Calculated properties

compound & space group & theory & remark & result \\
\hline
NaBeP & P-6m2 & HSEsol & - & theoretical smallest valence-to-conduction band separation at the same k-point 2.27 eV; D$_{calc}$ 2.04 g/cm³; decomposition energy (negative if stable) 22 meV per atom \\
ErPtSb & F-43m & HSE06 & 4f levels left out & theoretical smallest valence-to-conduction band separation at the same k-point 0.67 eV \\
Ba$_{3}$Sc$_{4}$O$_{9}$ & R-3 & HSE06 & - & theoretical smallest valence-to-conduction band separation at the same k-point 5.32 eV \\
TlAl$_{2}$TeBr$_{5}$ & P-1 & HSEsol & - & theoretical smallest valence-to-conduction band separation at the same k-point 4.53 eV; bandgap calculated with spin–orbit coupling (SOC) 4.16 eV; D$_{calc}$ 4.08 g/cm³; decomposition energy (negative if stable) 15 meV per atom \\
K$_{2}$Al$_{2}$O$_{3}$F$_{2}$ & C2/m & HSE06 & - & theoretical smallest valence-to-conduction band separation at the same k-point 5.83 eV \\
NOBr & Pnma & HSE06 & - & theoretical smallest valence-to-conduction band separation at the same k-point 2.70 eV \\
K$_{2}$MnCrF$_{6}$ & I4/mmm & HSE06 & - & theoretical smallest valence-to-conduction band separation at the same k-point 2.57 eV \\
KAsO2 & Pbcm & HSE06 & - & theoretical smallest valence-to-conduction band separation at the same k-point 5.21 eV \\
BaMg$_{3}$Se$_{4}$ & I-42m & HSEsol & - & theoretical smallest valence-to-conduction band separation at the same k-point 2.49 eV; D$_{calc}$ 4.12 g/cm³; decomposition energy (negative if stable) 114 meV per atom \\
Ba$_{5}$HTe$_{2}$F$_{7}$ & P1 & HSE06 & - & theoretical smallest valence-to-conduction band separation at the same k-point 2.53 eV \\
LaPdSb & F-43m & HSE06 & - & theoretical smallest valence-to-conduction band separation at the same k-point 1.34 eV \\
Co$_{6}$O(PO$_{4}$)$_{4}$ & P-1 & r2SCAN+U & - & theoretical smallest valence-to-conduction band separation at the same k-point 1.28 eV \\
Rb$_{2}$HgF$_{4}$ & I4/mmm & HSEsol & - & theoretical smallest valence-to-conduction band separation at the same k-point 5.22 eV; bandgap calculated with spin–orbit coupling (SOC) 3.42 eV; D$_{calc}$ 5.28 g/cm³; decomposition energy (negative if stable) 7 meV per atom \\
CaHfNi2Sb2 & R3m & r2SCAN & - & theoretical smallest valence-to-conduction band separation at the same k-point 0.87 eV \\
AgMn$_{2}$FeS$_{4}$ & I-42m & HSE06 & - & theoretical smallest valence-to-conduction band separation at the same k-point 1.95 eV; D$_{calc}$ 3.84 g/cm³ \\
Tl$_{2}$BaPbSe$_{4}$ & I222 & HSE06 & - & theoretical smallest valence-to-conduction band separation at the same k-point 1.30 eV \\